DFT results

Q: What does r2SCAN+rVV10 give for SrPtSb2 (#11)?
A: The ωp is 4.26 eV, the vF,rms is 7.88 ×10⁵ m/s, the ρ·λ is 22.6 ×10⁻¹⁶ Ω m², the lowest free-carrier plasma energy is 2.52 eV, the ωp,max is 5.43 eV and the resistivity–mean free path product along the best axis is 15.3 ×10⁻¹⁶ Ω m².

Q: What does r2SCAN meta-GGA give for Pd4B (#15)?
A: The ε1 at 633 nm is -7.8 and the absorptive part ε2 of the complex permittivity for 633 nm light is 16.

Q: What does r2SCAN+rVV10 give for Cs2Ga6Ge3S14 (P-3m1)?
A: The energy spacing of the two uppermost valence bands is 1.18 eV.

Q: What does r2SCAN+rVV10 give for Hf2Zr3P2Te4 (#166)?
A: The Vzz at the Hf nucleus is -7.23 ×10²¹ V/m², the EFG asymmetry parameter η at the Hf site is 0.00, the magnitude of e²qQ/h at the Hf site is 589 MHz and the highest ν_NQR(Hf) is 126 MHz.

Task: estimate the r2SCAN meta-GGA result for VMoIrSi (F-43m).
Answer: DOS(EF) 0.24 per eV per atom

Task: estimate the r2SCAN+U result for Mg2CrV3O8 (#148).
Answer: electron effective mass in the ab plane 10 m_0 and electron effective mass along the c axis 11 m_0

Q: What does r2SCAN meta-GGA give for Nb2NiPd (#123)?
A: The enthalpy of formation is -0.20 eV/atom.

Task: estimate the r2SCAN meta-GGA result for MnRuBe4 (F-43m).
Answer: ⟨q_Bader⟩(Mn) 0.40 e, ⟨q_Bader⟩(Ru) -2.66 e and ⟨q_Bader⟩(Be) 1.38 e